- HfZrCN [P4/mmm], under an applied pressure of 1.5 GPa: PET-MAD-S 1.6 (machine-learned potential) minimum optical phonon frequency ω_min at the Γ point (imaginary modes negative) 166.1 cm-1